According to r²SCAN with spin–orbit coupling, tetragonal RuCo2YC (space group P4/mmm) has a magnetocrystalline anisotropy K of -0.87 MJ/m³ and a MCA energy of -0.17 meV per magnetic atom.

At the r²SCAN with spin–orbit coupling level, orthorhombic NiFeZr (space group Imma) shows a magnetocrystalline anisotropy K of 0.58 MJ/m³ and a MCA energy of 0.15 meV per magnetic atom.

According to r²SCAN with spin–orbit coupling, tetragonal Sn4Pd15Mn (space group P4/mmm) has a magnetocrystalline anisotropy K of -0.014 MJ/m³ and a MCA energy of -0.028 meV per magnetic atom.

According to r²SCAN with spin–orbit coupling, post-perovskite Fe2O3 has a magnetocrystalline anisotropy K of 1.00 MJ/m³ and a MCA energy of 0.15 meV per magnetic atom. In the lab, Fe2O3 (inverse spinel, Fd-3m) shows a magnetic anisotropy constant of -0.00464 MJ/m³.

According to r²SCAN with spin–orbit coupling, tetragonal CrIn3F6 (space group P4/mnc) has a magnetocrystalline anisotropy K of -0.0084 MJ/m³ and a MCA energy of -0.0091 meV per magnetic atom.

At the r²SCAN with spin–orbit coupling level, rhombohedral NiAgSe2 (space group R-3m) shows a magnetocrystalline anisotropy K of -0.34 MJ/m³ and a MCA energy of -0.15 meV per magnetic atom.

According to r²SCAN with spin–orbit coupling, rhombohedral CrIn3S6 (space group R3) has a magnetocrystalline anisotropy K of 0.0026 MJ/m³ and a MCA energy of 0.0034 meV per magnetic atom.

At the r²SCAN with spin–orbit coupling level, rhombohedral V6BaS8 (space group R-3) shows a magnetocrystalline anisotropy K of 0.0081 MJ/m³ and a MCA energy of 0.0024 meV per magnetic atom.

According to r²SCAN with spin–orbit coupling, orthorhombic Pt5Ni5Y2 (space group Pmmm) has a magnetocrystalline anisotropy K of 0.034 MJ/m³ and a MCA energy of 0.0081 meV per magnetic atom.

At the r²SCAN with spin–orbit coupling level, monoclinic HfCrSe4 (space group P2/m) shows a magnetocrystalline anisotropy K of 0.28 MJ/m³ and a MCA energy of 0.23 meV per magnetic atom.

According to r²SCAN with spin–orbit coupling, trigonal CrMgF6 (space group P312) has a magnetocrystalline anisotropy K of -0.72 MJ/m³ and a MCA energy of -0.40 meV per magnetic atom.

According to r²SCAN with spin–orbit coupling, tetragonal Fe2CaAsP (space group I4mm) has a magnetocrystalline anisotropy K of 0.098 MJ/m³ and a MCA energy of 0.027 meV per magnetic atom.